r²SCAN+rVV10 predicts that ZrO₂ (Pca2₁) doped with Ce at 6.25% of the cation sublattice ((111) film at -1% biaxial strain, one quasi-random Zr30Ce2O64 cell) has a mean Born effective charge of Ce of 5.56 e, a mean Born effective charge of Zr of 5.41 e and a mean Born effective charge of O of -2.71 e. r²SCAN predicts that the (42-63) twin boundary in WC-type TaN (remark: not checked against measurements; a lower structure may exist) has a work of separation to the crystal's plain, relaxed faces of 3.68 J/m². rev-vdW-DF2//r²SCAN+rVV10 predicts that the etch reaction MgO(s) + 2 HCl(g) + TMEDA(g) → MgCl2(TMEDA)(g) + H2O(g) (TMEDA = tetramethylethylenediamine) of solid MgO [Fm-3m] (remark: only r2SCAN+rVV10 has a lab check's verdict) has an overall reaction energy per atom removed of -0.88 eV. HSE06 on r²SCAN+rVV10 geometries gives antimony-doped Hf₀.₅Zr₀.₅O₂, monoclinic P21/c polymorph, 18.8% cation-site substitution, 4.69% of O sites vacant as compensation (stress-free, one quasi-random Hf13Zr13Sb6O61 cell) (remark: not checked against measurements) a calculated band gap (counting any defect levels) of 2.81 eV.